When orthorhombic LaO(NO3) [#54] is calculated with r²SCAN+rVV10 shifted to the HSE06 gap, the n_∞ is 1.87, the ε_inf is 3.49, the 589 nm refractive index is 1.90, the double refraction at long wavelengths is 0.126, the birefringence Δn at 589 nm is 0.139 and the Abbe number V_d is 36.
We ran r²SCAN on cubic YCu4Ga [#216] and found that its elastic stiffness constant C11 is 169 GPa, its elastic stiffness constant C12 is 95.5 GPa and its elastic stiffness constant C44 is 60.0 GPa.
When orthorhombic TcI2Cl2 [#71] is calculated with r²SCAN+rVV10, the minimum Tc–Cl interatomic distance is 2.32 Å and the minimum Tc–I interatomic distance is 2.68 Å.
When orthorhombic ordered AuIn1.5Ga4.5 [#71] is calculated with r²SCAN, the absorption cross section per unit volume of a small sphere in water from 400 to 700 nm is 5.9 μm²/μm³ and the absorption cross section per unit volume of a small sphere in water from 700 to 1350 nm is 1.7 μm²/μm³.
We ran r²SCAN+rVV10 on monoclinic K2SrMgBr6 [#14] and found that its absolute value of eQV_zz/h at the strontium nucleus is 5.40 MHz, its highest ν_NQR(Sr) is 0.890 MHz, its Mg-site V_zz is 0.198 ×10²¹ V/m², its magnesium electric field gradient (EFG) asymmetry parameter is 0.31, its absolute value of eQV_zz/h at the magnesium nucleus is 0.953 MHz and its highest ν_NQR(Mg) is 0.281 MHz.
When monoclinic SrCuInP2 [#12] is calculated with r²SCAN, the average QTAIM charge of Sr is 1.47 e, the average QTAIM charge of Cu is 0.10 e, the average QTAIM charge of In is 0.88 e and the average QTAIM charge of P is -1.23 e.
We ran r²SCAN+rVV10 on hexagonal LiCaBi [#189] and found that its number of electrons in occupied 6s states per Bi atom is 1.8, its VBM-referenced center of mass of the occupied Bi 6s partial DOS is -10.29 eV, its number of electrons in occupied 6p states per Bi atom is 4.9 and its VBM-referenced center of mass of the occupied Bi 6p partial DOS is -1.73 eV.
When monoclinic C6H6AgNO4 [#14] is calculated with r²SCAN+rVV10, the modulus of elasticity in shear is 9.9 GPa, the elastic modulus (E) is 26.4 GPa, the lateral contraction ratio ν is 0.33, the ρ is 2.58 g/cm^3, the bulk modulus is 21.7 GPa and the universal anisotropy index (5G_V/G_R + K_V/K_R − 6) is 5.3.